{"compound": "(101) facet of SiO₂ in the α-cristobalite phase capped with 4.9 F per nm²", "system": "C atom (bonded to 3 H and Al; one of 2 alike) of intact adsorbed AlMe2(OiPr), θ = 0.61 nm⁻²", "method": "HSE06 ΔSCF on r2SCAN+rVV10 geometries", "remark": "not checked against measurements", "ΔBE(C 1s) vs. C bonded to 3 H and Al in AlMe2(OiPr)(g) [eV]": 0.01}
{"compound": "clean rutile TiO₂ (110) surface", "system": "ordered monolayer of the thiol C11H24S (R-SH → RS* + H*, R = undecyl, H* on a surface anion), molecules packed at 2.61 per nm², 1 to a cell", "method": "rev-vdW-DF2", "remark": "this kind of calculation missed its lab check; sensitive to the slab's thickness", "coating thickness t (highest atom of the surface before coating to highest atom of the monolayer, H ignored) [Å]": 7.8}
{"compound": "pristine monoclinic ZrO₂(001)", "system": "etch step Cl2(g) → Cl (on 1 O and 2 Zr) + Cl (on 1 Zr) (Cl2 breaking its Cl-Cl bond), 1.07 nm² slab model", "method": "RPBE//r2SCAN+rVV10", "remark": "not checked against measurements; the surface is metastable, as it has a lower form", "binding energy of the reactant to the surface (negative if bound) [eV]": -0.09}
{"compound": "monoclinic HfO₂", "space_group": "P2₁/c, #14", "system": "In–La complex (In_Hf–La_Hf), charge -1, spin 1/2, about C1 symmetry, nucleus: In with 6 O at 2.08 to 2.26 Å, part of the defect, 2.69 Å from the atom with the most spin", "method": "DD-PBE0 on HSE06 geometries", "remark": "this charge is never the stable one", "NQCC of ¹¹⁵In [MHz]": -83.6, "local spin population from Voronoi analysis [electrons]": -0.005}
{"compound": "reduced-density amorphous InGaZnO₄ (ρ = 4.75 g cm⁻³)", "system": "In atom (neighbours O at 2.09, 2.13, 2.20 and 2.36 Å; H at 2.02 Å; nearest metal Ga at 3.01 Å; 1.76 Å from the defect) with the most spin in its sphere at an O vacancy holding one H (charge 0; as H on metal; the missing O was bonded to 3 In; nearest metals In at 1.8 Å, In at 2.0 Å, In at 2.2 Å, Zn at 3.1 Å and Zn at 3.3 Å)", "method": "DFT (r2SCAN)", "remark": "not checked against measurements; a learned potential made the glass; it may ionize in a larger cell; this method's Ga and In couplings were 30 to 70% too small in two measured radicals; the isotropic part lacks core polarization; this form is never the stable one in HSE06", "isotropic hyperfine parameter a for In-115 [MHz]": 2624, "¹¹⁵In hyperfine interaction along the principal axis of weakest coupling [MHz]": 2563, "principal hyperfine parameter Aii of ¹¹⁵In (second largest in magnitude) [MHz]": 2565, "strongest principal hyperfine coupling to the indium-115 nucleus [MHz]": 2745}
{"compound": "magnesium-doped AlSb (F-43m) with a dopant concentration of 2.7×10²⁰ atoms/cm³ (1.56% of the aluminum replaced)", "system": "neutral dopants in a periodic supercell, lattice constants fixed at the undoped r2SCAN+rVV10 values, without SOC", "method": "LAK on r2SCAN geometries", "remark": "not checked against measurements", "Ec(L) − E_CBM in the undoped host [eV]": 0.216, "L-valley energy shift with respect to the CB edge due to doping [eV]": -0.002, "energy separation of the Γ valley from the lowest conduction band minimum in the undoped crystal [eV]": 0.706, "Δ(EΓ − Ec) of the Γ conduction valley on doping [eV]": -0.022}
{"compound": "the reaction Ru(acac)3* → Ru(acac)2* + acac* on Ru(10-15) precovered with 5.9 CO per nm²", "system": "1.69 nm² cell, acac: acetylacetonate", "method": "harmonic transition-state theory on rev-vdW-DF2", "remark": "this method missed its lab check on clean surfaces' barriers; may be too fast, as any rise to the separated fragments isn't counted", "decadic logarithm of the forward rate coefficient in s⁻¹ at 200 °C": 10.2, "decadic logarithm of the forward rate coefficient in s⁻¹ at 300 °C": 10.8, "decadic logarithm of the forward rate coefficient in s⁻¹ at 400 °C": 11.2}
{"compound": "amorphous gallium-zinc oxide (5:1 Ga:Zn)", "system": "O atom (bonded to 3 Ga; 3.66 Å from the defect) at an O vacancy holding two H (charge 0; as two H on metals; the missing O was bonded to 3 Ga; nearest metals Ga at 1.7 Å, Ga at 1.9 Å, Ga at 2.1 Å, Zn at 2.9 Å and Ga at 3.0 Å)", "method": "DFT (r2SCAN)", "remark": "such values missed their lab check; a learned potential made the glass", "C_Q(¹⁷O) [MHz]": 4.83, "electric-field-gradient (EFG) asymmetry η": 0.36}